DFT results

Within GGA-PBE, Al incorporated on the Ge sublattice (Al_Ge) (next to 3 Pd and 6 Ti) in GePdTi in P31m (1 in 9) is found to have a substitution energy of 0.6 eV.

Within GGA-PBEsol, In incorporated on the Ga sublattice (In_Ga) (site 2 of 2) in ordered Ga0.75Al0.25P in Amm2 (1 in 12) (remark: doubtful: it includes the strain energy of another functional's geometry) is found to have a substitution energy of 0.5 eV.

Within GGA-PBE, Ga substituting for Si in CdSiH6 in R-3 (1 in 4) (remark: doubtful) is found to have a substitution energy of 1.2 eV.

A two-dimensional crystal of PtSSe3Sn in Pm (4 layers) was studied in r²SCAN+rVV10, where its theoretical band gap Eg equals 0.4 eV.

Within r²SCAN, As incorporated on the Si sublattice (As_Si) (next to 3 Ge, 5 Mo and 2 Si) in GeMo3Si5 in Fmm2 (1 in 15) is found to have a substitution energy of 1.0 eV.

Within WC, a neutral Li vacancy (4-fold site) in α-LiH2N in I-4 (32-atom cell, from the pure elements) (remark: doubtful: it includes the strain energy of another functional's geometry) is found to have a ΔEf of 3.6 eV.

Within EAM (force field), a (110)-oriented fcc elemental ruthenium surface (13.2 Å film) is found to have a surface energy γ of 2.9 J m-2.

a (010)-oriented ordered Sn0.5Ge0.5O2 surface in Cmmm (9.8 Å film) was studied in MACE-MPA-0 (machine-learned potential), where its surface energy γ equals 1.1 J m-2.

C2Ge4PbSi4Sn in Cm was studied in r²SCAN, where its mass per unit volume equals 5.323 g/cm³, its ⟨dNN⟩ equals 2.228 Å, its lattice parameter along the a axis equals 16.75 Å, its unit cell dimension b equals 3.785 Å, its unit-cell parameter c equals 7.595 Å and its lattice parameter β (conventional cell) equals 102.7 deg.

Within optB88-vdW, a (010)-oriented CrN4Ti3 surface in C2/m (7.4 Å film) is found to have a workfunction of 3.5 eV.

A neutral vacancy on the K sublattice (V_K) (site 1 of 3) in K6O7Si2 in P2_1/c (30-atom cell) was studied in r²SCAN, where its total magnetization of the cell equals 1 μ_B and its maximum site-projected spin moment equals 0.093 μ_B.

Within DFT-LDA, zinc indium telluride in I-4 is found to have a mean atomic volume of 31 Å³/atom.

Within GGA-PBE, CGeSi6 in Cm (remark: doubtful: the cell and its end members may not have kept one structure) is found to have an excess enthalpy over a mechanical mixture of C2/m GeSi3 and C2/m CSi3 of -133.3 meV per atom.

AlB2N3 in Cm was studied in PBE0@PBE, where its theoretical largest spacing between adjacent energy levels near the Fermi level equals 5.098 eV and its theoretical HOMO-LUMO gap equals 5.098 eV.

spinel CdIn2O4 in Fd-3m was studied in WC, where its ΔEf equals -1.5 eV atom⁻¹.

Sn incorporated on the Al sublattice (Sn_Al) in AlInO3 in R3c (1 in 8) was studied in GGA-PBEsol, where its substitution energy equals 5.2 eV.

Within r²SCAN+D3(BJ), a neutral vacancy on the C sublattice (V_C) in ordered Zn0.5Cd0.5CO3 in R-3 (40-atom cell) is found to have a theoretical largest spacing between adjacent energy levels near the Fermi level of 1.853 eV and a theoretical HOMO-LUMO gap of 0.000 eV.

Ni incorporated on the Mn sublattice (Ni_Mn) in MnSe2TaTe2 in P-6m2 (1 in 4) was studied in rVV10 (remark: not the ground state), where its lattice parameter along the a axis equals 3.578 Å, its unit-cell parameter c equals 13.09 Å, its doped-site bond distance d_avg, averaged over the 6 nearest neighbours equals 2.654 Å and its relative variation of the volume per atom equals -0.712 %.

A neutral vacancy on the Te sublattice (V_Te) (site 6 of 6) in ordered Cd0.5Hg0.5Te in Cm (36-atom cell) was studied in r²SCAN, where its average outward displacement of the defect's nearest neighbors equals -0.223 Å and its maximum host-atom displacement equals 2.364 Å.

a (010)-oriented GePdPtSi surface in Pmc2_1 (18.3 Å film) was studied in r²SCAN, where its density of states N(E) averaged over approximately EF ± 0.2 eV equals 0.325 states/eV per atom.

A neutral Zr antisite on the Li site (Zr_Li) (next to 2 Cu, 2 Li, 6 Nb and 1 Zr) in CuLiNbZr in Pmm2 (32-atom cell) was studied in GGA-PBE, where its average outward displacement of the defect's nearest neighbors equals 0.099 Å and its maximum host-atom displacement equals 0.268 Å.

ordered Ga0.2Al0.8P0.8As0.2 in Cm was studied in GGA-PBE, where its polycrystalline longitudinal sound velocity equals 6.921 km s⁻¹, its shear sound speed (polycrystalline) equals 3.975 km s⁻¹ and its elastic-constant Debye temperature TD equals 473.6 K.

a (101)-oriented C16 Al2Cu surface (3.8 Å film) was studied in DFT-LDA, where its density of states N(E) averaged over approximately EF ± 0.2 eV equals 0.509 states/eV per atom.

a (10-10)-oriented C3Ta2V surface in P-3m1 (8.1 Å film) was studied in GGA-PBE, where its workfunction equals 4.2 eV.